Computed values

surface reaction POF₃_ads → PF₃_ads + O_ads on single-crystal Rh(100) by rev-vdW-DF2 (remark: this method missed its lab check) -> activation barrier from the adsorbed reactant 0.15 eV, energy of the transition state relative to the gas-phase reactant -0.68 eV